Computed values

We ran HSE06 + one-dimensional multiphonon theory on a Re atom occupying a Hf lattice site in baddeleyite-type hafnium oxide (net magnetization 0 μB (q = -3), 1 μB (q = -4), metastable geometry for q = -3) (remark: one charge is never the lowest (negative U); a lower electronic state was found; the repulsion is overstated; such values missed their lab check badly, and real capture can be far faster) and found that its electron capture cross section by direct multiphonon emission at 300 K for the defect in charge state -3 is 1.7e-21 cm², its electron capture cross section by direct multiphonon emission at 150 K for the defect in charge state -3 is 2.5e-23 cm², its electron capture cross section by direct multiphonon emission at 450 K for the defect in charge state -3 is 1.3e-20 cm², its direct multiphonon rate coefficient for electron capture at T = 300 K into the defect with initial charge q = -3 is 1.6e-14 cm³/s and its apparent activation energy for thermally activated electron capture, from σn(T) near 300 K, capture at charge -3 is 0.14 eV.

When a complex of a N atom occupying a C lattice site and a H interstitial defect in 4H-silicon carbide (at the k site of C, total magnetic moment 1 μ_B for q = +1 and 0 μ_B for q = 0) is calculated with HSE06 + one-dimensional multiphonon theory (remark: one charge is never the lowest (negative U); other routes probably dominate; such values missed their lab check badly, and real capture can be far faster), the electron capture cross section by direct multiphonon emission at 300 K for the defect in charge state +1 is 6.4e-21 cm², the electron capture cross section by direct multiphonon emission at 150 K for the defect in charge state +1 is 4.5e-21 cm², the electron capture cross section by direct multiphonon emission at 450 K for the defect in charge state +1 is 2e-20 cm², the direct multiphonon rate coefficient for electron capture at T = 300 K into the defect with initial charge q = +1 is 1.3e-13 cm³/s and the apparent activation energy for thermally activated electron capture, from σn(T) near 300 K, capture at charge +1 is 0.05 eV.